DFT results

Within r2SCAN+rVV10, the Pt3Si (10-1) [C2/m]/La2O3 (110) [Ia-3] interface is found to have a minimum distance across the interface d_min of 1.63 Å and a potential step due to the interface dipole of 2.85 eV.
Fm-3m Al(111) on P-31m SrSb2O6(10-11) was studied in r2SCAN+rVV10, where its minimum distance across the interface d_min equals 1.79 Å and its potential step due to the interface dipole equals -0.227 eV.
the Al (111) [Fm-3m]/Te (10-10) [P3_121] interface, lattice match 2 was studied in r2SCAN+rVV10, where its minimum distance across the interface d_min equals 2.60 Å and its potential step due to the interface dipole equals -0.368 eV.
Within r2SCAN+rVV10, the Ni3S2 (10-11) [R32]/Li2O (111) [Fm-3m] interface is found to have a minimum distance across the interface d_min of 2.08 Å and a potential step due to the interface dipole of 2.03 eV.